Calculated properties

* GeCO₄ [I4̄]: DFT-r2SCAN (remark: doubtful) hole mass (harmonic mean over directions) 4.120 m_e
* SrCdS₂O₈ [R3̄], lattice parameters set to SrMgS₂O₈ values: DFT-r2SCAN mean distance to the nearest neighbour 1.641 Å, mean distance from the Cd site to its 6 nearest neighbours 2.272 Å
* Pd5AuAgIn5 [Cm]: WC density of states within about 0.4 eV of the Fermi level 0.381 states/eV per atom
* NbW2MoSe8 [P3m1]: DFT-r2SCAN density of states within about 0.4 eV of the Fermi level 0.223 states/eV per atom